First-principles data

1. gaseous [(ZnF2)2]⁺, doublet, rearranged, cation of: zinc difluoride dimer: ωB97X-D3(BJ) r(Zn-Zn) 3.723 Å, shortest zinc–fluorine distance 1.714 Å